DFT results

[rev-vdW-DF2] Ru(CH3NC(CH3)NCH2)(Me-amd)(CO)2 adsorbed on Ru/Si-terminated CsCl-type RuSi(110), Me-amd: N,N'-dimethylacetamidinate (remark: some starts fell apart, so it may be short-lived): minimum bond length from adsorbed-species ruthenium to surface silicon = 2.29 Å, shortest bond from adsorbate Ru to surface Ru = 2.78 Å, minimum bond length from adsorbed-species carbon to surface ruthenium = 2.05 Å, minimum bond length from adsorbed-species nitrogen to surface silicon = 1.81 Å, minimum bond length from adsorbed-species nitrogen to surface ruthenium = 2.16 Å, length of the longest C-N bond within the adsorbed species = 1.48 Å
[rev-vdW-DF2] RuO3 on Si-precovered Ru(0001) (15.7 Si/nm²), 1.02 nm² cell (remark: the surface itself rearranges; an adsorbed state may be short-lived; the layer is metastable): minimum bond length from adsorbed-species ruthenium to surface silicon = 2.14 Å, minimum bond length from adsorbed-species oxygen to surface silicon = 1.73 Å, length of the longest Ru-O bond within the adsorbed species = 2.21 Å